[GGA-PBEsol] amorphous SiO2 after drying (1.4 free OH/nm², with strained, exposed Si), band of the bend of OH bonded to Si (mixed with the Si-O stretch of OH bonded to Si; one mode per cell) at the reacting site before the step O-H* + SiMe3(NMe2) → O-SiMe3* + HNMe2, in-plane cell area of 1.5 nm² (remark: not checked against measurements; one small patch, and a learned potential made the glass; rough, from few k-points): infrared intensity (per cell, summed over both in-plane directions) = 280 km/mol
[rev-vdW-DF2] H-saturated Si(100)-2×1 (two H per dimer, one on each Si), band of the wag of CH2 bonded to C and N (mixed with the umbrella of CH3 bonded to C; one mode per cell) at the reacting site after the step Si-H* + Hf(NEtMe)4 → Si-NEtMe* + HfH(NEtMe)3, in-plane cell area of 1.2 nm² (remark: not checked against measurements; the product may have lower forms): infrared intensity (per cell, field normal to the surface) = 4.5 km/mol